Simulation summary

r2SCAN+U+rVV10 predicts that FeCuCl<sub>4</sub> in C222<sub>1</sub>, orthorhombic has a heat of formation of -0.95 eV per atom.
DFT-r2SCAN predicts that Pd<sub>3</sub>Ni in R-3m, rhombohedral has a mass density of 11.13 g/cc, a cohesive energy of the solid of 4.26 eV per atom and an electronic density of states at the Fermi level N(E<sub>F</sub>) of 0.61 per eV per atom.